1. Ga2AsSb (Pmn21): PET-OMat-S (machine-learned potential) ΔE$_f$ -0.2 eV atom⁻¹
2. β-Ge3N4 (P63/m): PBE+D3(BJ) (remark: doubtful: it includes the strain energy of another functional's geometry) ΔE$_f$ -0.1 eV atom⁻¹; vs experiment: Ge3N4 (phase not stated): formation enthalpy = -15.7 kcal/mol (298 K)
3. B$_5$P$_3$As$_2$ (R3m): DFT-LDA (remark: doubtful: it includes the strain energy of another functional's geometry) ΔE$_f$ -0.3 eV atom⁻¹
4. SnPd$_2$Ag (F-43m): MACE-MPA-0 (machine-learned potential) ΔE$_f$ -0.3 eV atom⁻¹
5. rock-salt gallium telluride (Fm-3m): rev-vdW-DF2 ΔE$_f$ -0.2 eV atom⁻¹; vs experiment: GaTe (C2/m): formation enthalpy = -78 kJ/mol (298 K, calorimetry)
6. V$_2$KO$_5$ (Pmmn): DFT (r2SCAN) (remark: doubtful: it includes the strain energy of another functional's geometry) ΔE$_f$ -2.6 eV atom⁻¹
7. InBAl$_2$N$_4$ (P-42m): DFT (PBE) ΔE$_f$ -0.7 eV atom⁻¹
8. TaNbB2 (R-3m): DFT (PBEsol) ΔE$_f$ -0.6 eV atom⁻¹
9. BaSi$_2$ (barium disilicide) (P6/mmm): PET-OMAD-S (machine-learned potential) ΔE$_f$ -0.4 eV atom⁻¹; vs experiment: BaSi2 (Pnma): formation enthalpy = -36.6 kcal/mol (298 K)
10. ordered Ge$_{0.5}$Sn$_{0.5}$O$_2$ (P6$_3$mc): SevenNet-0+D3(BJ) (machine-learned potential) ΔE$_f$ -1.4 eV atom⁻¹
11. W$_3$HfSi$_4$ (Pmm2): PET-OMAD-S (machine-learned potential) ΔE$_f$ -0.2 eV atom⁻¹
12. MnCrTe$_2$ (P-3m1): DFT (r2SCAN) (remark: doubtful: it relaxed to a cell whose proportions differ from the given one's by over 8%) ΔE$_f$ -0.4 eV atom⁻¹
13. WTiCu$_2$O$_6$ (R-3): DFT-LDA (remark: doubtful: it includes the strain energy of another functional's geometry) ΔE$_f$ -2.1 eV atom⁻¹
14. MgTe (Fm-3m), started as P3121: PET-MAD-S 1.6+D3(BJ) (machine-learned potential) ΔE$_f$ -1.0 eV atom⁻¹; vs experiment: MgTe (phase not stated): formation enthalpy = -209.3 kJ/mol (298.15 K)
15. CuVOTe (P4/nmm): DFT (PBEsol) ΔE$_f$ -0.8 eV atom⁻¹
16. In$_2$AlYN$_4$ (Pmm2): DFT (PBEsol) ΔE$_f$ -0.6 eV atom⁻¹
17. WZrSe$_3$Te (P3m1): PBE+D3(BJ) ΔE$_f$ -0.7 eV atom⁻¹
18. NiPdS$_2$ (Pmm2): DFT (PBEsol) ΔE$_f$ -0.4 eV atom⁻¹
19. K₂PbSnIBr₅ (Pmmm): vdW-DF-C09 (remark: doubtful: it includes the strain energy of another functional's geometry) ΔE$_f$ -1.4 eV atom⁻¹
20. HfMgSi$_2$O$_7$ (C2): LAK (remark: doubtful: it includes the strain energy of another functional's geometry) ΔE$_f$ -3.3 eV atom⁻¹
21. wurtzite mercury telluride, Cmc2₁ starting structure: optB88-vdW ΔE$_f$ -0.2 eV atom⁻¹; vs experiment: HgTe (F-43m): formation enthalpy = -7.6 kcal/mol (298 K)
22. PtW$_3$S$_8$ (P-6m2): PBE+D3(BJ) ΔE$_f$ -0.6 eV atom⁻¹
23. Hf2Sn2PtS10 (P3m1): SevenNet-0 (machine-learned potential) (remark: doubtful: it includes the strain energy of another functional's geometry) ΔE$_f$ -0.8 eV atom⁻¹
24. PbHgCdSe$_3$ (P-6): DFT (PBE) ΔE$_f$ -0.1 eV atom⁻¹